{"compound": "bare ruthenium(0001)", "system": "trichloro(cyclopentadienyl)hafnium adsorbed on a full inhibitor layer of butanethiol (bound by BuSH → C4H9S* + ½ H2; 5.7 per nm²), less one molecule per cell,, surface cell area 1.57 nm²", "method": "r²SCAN+rVV10", "d_min(Cl_molecule–H_inhibitor) [angstrom]": 2.88, "height of the precursor's Hf relative to the undisturbed layer's topmost non-H atom [angstrom]": 1.3, "sum of the Bader net atomic charges over the adsorbed molecule [e]": 0.00}
{"compound": "amorphous InGaZnO4 of low density (5.53 g/cm³)", "system": "O atom (bonded to 2 In, 1 Ga and 1 Zn; 3.41 Å from the defect) at interstitial H (charge -1; as a hydroxyl; nearest metals Ga at 2.3 Å, Ga at 2.4 Å, Ga at 3.0 Å, Ga at 3.0 Å and Ga at 3.1 Å)", "method": "HSE06 on r²SCAN geometries", "remark": "such values missed their lab check; a learned potential made the glass; metals trap two of the electrons, and in HSE06 such forms are almost never as stable as charge +1; includes a lasting rearrangement of the glass", "electric quadrupole coupling constant C_Q of the O-17 nucleus [MHz]": -2.85}
{"compound": "hydroxylated (-111) face of monoclinic-phase HfO2 bearing 2.3 terminal and 2.3 bridging OH groups per square nanometer", "system": "C atom (bonded to O and Mo; one of 5 alike) of intact adsorbed Mo(CO)6, adsorbed at an areal density of 0.76/nm²", "method": "PBEsol ΔSCF on r²SCAN+rVV10 geometries", "remark": "not checked against measurements; a bond of the surface opens", "core-level C 1s binding-energy shift (relative to C bonded to O and Mo in gaseous hexacarbonylmolybdenum) [eV]": -1.76}
{"compound": "Cl* on Si-terminated Mo3Si(110) (* = surface-bound atom)", "method": "RPBE//rev-vdW-DF2", "remark": "the same calculation in rev-vdW-DF2 missed its lab check", "surface binding energy of the adsorbate, E_b (negative if bound) [eV]": -2.87, "formation energy (reference species: HCl(g), H2(g)) [eV]": -0.67}
{"compound": "gas-phase reaction SiH3Cl + NH3 → SiH3(NH2) + HCl", "method": "PBE0-D3(BJ)", "remark": "not checked against measurements; the barrier from the reactants' complex may be much higher", "one-step activation enthalpy at 298 K relative to the separated reactants [kJ/mol]": 47.3, "entropic term ΔS‡ of the one-step barrier at 298 K and 1 bar, measured from separated reactants [J/(mol K)]": -144}
{"compound": "RhSi", "space_group": "Pnma, no. 62", "system": "unsupported (001) film with a thickness of 0.32 nm, made, atomic layers: 4, termination: Si on Rh (both faces), unrelaxed first interlayer spacing: 0.93 Å, temperature: 300 K, current direction: [010]", "method": "PBEsol + non-self-consistent spin-orbit coupling on rescaled r²SCAN geometries", "remark": "not checked against measurements; the relaxation wasn't fully converged; functionals differ widely on its moments", "width-normalized ballistic conductance at ΔE_F = -0.2 eV [G₀/nm]": 3.53, "width-normalized ballistic conductance at ΔE_F = -0.1 eV [G₀/nm]": 4.74, "width-normalized ballistic conductance at ΔE_F = +0.1 eV [G₀/nm]": 4.53, "width-normalized ballistic conductance at ΔE_F = +0.2 eV [G₀/nm]": 3.88}
{"compound": "In-La co-doped wurtzite AlN with 8.33% In and 8.33% La on the cation sites", "system": "σ = 0, single SQS configuration, Al40In4La4N48", "method": "r²SCAN", "remark": "not checked against measurements", "lattice parameter a [angstrom]": 3.214, "unit-cell parameter c [angstrom]": 5.150}
{"compound": "elementary step SiI3OCH(CH2N(CH3)2)(CH3)* → dmap* + SiI3* on NiSi(111) with Ni/Si termination", "system": "dmap: 1-dimethylamino-2-propoxide", "method": "RPBE//rev-vdW-DF2", "remark": "a lower path, on which other bonds change too, may exist; it probably has a faster way to split; only an estimate, as no saddle converged", "E_a from the adsorbed reactant [eV]": 1.55, "TS energy vs. gas-phase reactant [eV]": 1.63}
{"compound": "hcp Ru(0001) / D022 Al3Hf(112) junction", "system": "stack order bottom → top, 14:3 coincidence-lattice match, strained by at most 2.9%, twist angle 25° between consecutive crystals' close-packed rows", "method": "r²SCAN", "remark": "this method missed its lab check; an idealized interface", "work of adhesion between lower ruthenium and upper Al3Hf [J/m²]": 4.07}
{"compound": "AlN(10-10), with one F on each top Al and one H on each top N", "system": "etch step *AlF + HCl(g) → *AlF-Cl + H (on 1 N) (HCl splitting its H-Cl bond), 0.93 nm² cell", "method": "transition-state theory on RPBE//r²SCAN+rVV10", "remark": "not checked against measurements; a higher saddle may lie on the way", "log10 of the rate of passage through the TS in s⁻¹ per free site from the gas-phase reactant at 1 Torr and 25 °C": -40.7, "log10 of the rate of passage through the TS in s⁻¹ per free site from the gas-phase reactant at 1 Torr and 250 °C": -22.4, "log10 of the rate of passage through the TS in s⁻¹ per free site from the gas-phase reactant at 1 Torr and 600 °C": -12.5}
{"compound": "oxygen vacancy (V_O) in amorphous indium zinc oxide with In:Zn = 1:5", "system": "site-averaged", "method": "DD-PBE0", "remark": "a learned potential made the glass; not checked against measurements; only 5 of 24 sites gave a value; in r2SCAN it would probably ionise first at most sites; a larger cell would probably lower r2SCAN's barrier at most sites", "minimum one-hop energy barrier for vacancy migration, charge 0 [eV]": 1.32}
{"compound": "(101) surface of α-cristobalite SiO2 with a single-silanol density of 4.9 nm⁻²", "system": "C atom (in C2H6In; bonded to 3 H and In; one of 2 alike) of the adsorbed product of the step O-H* + InMe3 → O-InMe2* + CH4, adsorbed at an areal density of 0.61/nm²", "method": "HSE06 ΔSCF on r²SCAN+rVV10 geometries", "remark": "its lab check passed, but had no case like this; the product may have lower forms", "C 1s binding energy (referenced to the vacuum level of the adsorbate-free surface, calibrated to one measured line) [eV]": 289.38}